Simulation summary

LDA gives MoPt5 (#65) a DOS near EF (about ±0.2 eV) of 1.113 states/eV per atom. r²SCAN predicts that LaNaOTe (#129) has an average electron effective mass of 1.74 m0. HSE06 predicts that Sc3RuAg2 (#123) (+2% [001] uniaxial strain, lateral dimensions fixed) has a DOS near EF (about ±0.2 eV) of 0.523 states/eV per atom, an elastic strain energy of 2.972 meV atom⁻¹ and an axial stress under uniaxial loading (tensile positive) of 2.570 GPa. AM05 gives BaSn2Te3 (#164) a calculated band-gap energy of 0.8 eV. r²SCAN+rVV10 predicts that NbRu5Si4 (#123) has a calculated band-gap energy of 0.0 eV. HSE06 gives RbZnAuS2 (#67) a lowest zone-center optical phonon frequency (negative if imaginary) of 27.36 cm-1. PBEsol predicts that SrSiN2 (#64) has a lowest zone-center optical phonon frequency (negative if imaginary) of 84.05 cm-1, a mean electronic dielectric constant ε∞ of 4.870 and a polarization-averaged long-wavelength refractive index of 2.207. PBEsol predicts that Hf3ScTi4P4 (#107) has a ΔHf of -1.2 eV per atom. PBEsol predicts that barium metavanadate (BaV2O6) (#55) (remark: without LO-TO splitting) has a highest Γ-point phonon frequency of 959 cm-1. LDA predicts that Zr3Hf3Ge2Si (#189) has a DOS near EF (about ±0.4 eV) of 0.671 states/eV per atom. HISS gives Y3C (#71) a lowest zone-center optical phonon frequency (negative if imaginary) of 121.8 cm-1. PET-OMAD-S (machine-learned potential) gives CaCdBr2 (#166) (remark: without LO-TO splitting) a highest Γ-point phonon frequency of 244 cm-1.